We ran r2SCAN on Ni$_2$NbSn (P6$_3$/mmc) and found that its K$_0$ is 186 GPa.
When ScMgCu$_4$Sn$_2$ (P4/mmm) is calculated with r2SCAN, the K$_0$ is 101 GPa.
We ran r2SCAN on thortveitite-type cadmium diarsenate (C2/m) and found that its K$_0$ is 105 GPa.
We ran r²SCAN+U on NaBaCe$_2$(CO$_3$)$_4$F (P6$_3$/mmc) and found that its K$_0$ is 84 GPa.